DFT (PBEsol) gives Y randomly substituted for Si in YSi (Cmcm) (6.2 defects per 100 lattice sites, i.e. 12% of the Si sublattice) a d_min(Si–Si) of 2.39 Å, a minimum Si–Y nearest-neighbor distance of 2.71 Å and a d_min(Y–Y) of 2.82 Å.